With DFT (r2SCAN), we obtain for ClHOSr (P6_3mc) an average volume per atom of 18.6 Å³ per atom.
With DFT (r2SCAN), we obtain for Fe3Ir (P6_3/mmc) a lattice parameter along the a axis of 5.065 Å, a c lattice constant of 3.974 Å, a crystallographic density Dx of 13.53 g/cm³, a mean distance to the closest neighbouring atom of 2.440 Å, a shortest center-to-vertex distance in the Ir coordination polyhedron of 2.507 Å and a longest Ir bond length in the first coordination shell of 2.533 Å.
With PET-OMat-S (machine-learned potential), we obtain for Hf4Mn5W (P4/mmm) (remark: without LO-TO splitting) a highest phonon wavenumber at q = 0 (without LO–TO splitting) of 274 cm-1.
With DFT-PBEsol, we obtain for Sc2Cr2CSi2 (C2/m) a DOS near EF (about ±0.2 eV) of 0.384 states/eV per atom.